Simulation summary

Compound	Space group	Functional	Calculated lowest direct bandgap [eV]
AmClF2	Cmcm	HSE06 hybrid DFT	3.22